| compound | symmetry | case | theory | lattice strain Δd/d_0 of the (001) planes [%] |
|---|---|---|---|---|
| AlTa₄W₅ | P4/mmm | +1% isotropic strain within the (001) plane | DFT-r2SCAN | -0.842 |
| Mg₅O₆Zn | P4/mmm | +3% isotropic strain within the (001) plane | DFT-r2SCAN | -1.928 |
| MgO₃Zn₂ | I4̄m2 | -1% isotropic strain within the (001) plane | DFT-r2SCAN | 1.525 |
| AgCu2AsTe4 | I-42m | -1.6% biaxial strain in the (001) plane | DFT-r2SCAN | 2.185 |
| chalcopyrite zinc germanium nitride | - | +1% isotropic strain within the (001) plane | DFT-r2SCAN | -1.136 |
| Sn2Ge2S3Se | Cm | -1% biaxial strain in the (001) plane | DFT-PBEsol | 0.688 |
| In2AlNAs2 | I-4m2 | +0.5% biaxial strain in the (001) plane | DFT-r2SCAN | -0.581 |
| LaFe2C2 | I4/mmm | +1.5% biaxial strain in the (001) plane | DFT-r2SCAN | -1.577 |
| BaS2 | I4/mcm | +1.5% biaxial strain in the (001) plane | DFT-r2SCAN | -0.963 |
| CuPd₅Ti₂ | I4/mmm | -1.2% isotropic strain within the (001) plane | DFT-r2SCAN | 1.342 |
| ordered MgSe₀.₅Te₀.₅ | I4̄2d | +1.2% isotropic strain within the (001) plane | DFT-r2SCAN | -1.658 |
| GeSi₂ | I4₁/amd | +1.6% isotropic strain within the (001) plane | DFT-r2SCAN | -1.131 |
| ordered PbSe₀.₅Te₀.₅ | P4/nmm | +2.4% isotropic strain within the (001) plane | DFT-HSE06 | -0.306 |
| BaIn₃Mg | I4̄m2 | +1% isotropic strain within the (001) plane | DFT-r2SCAN | -0.621 |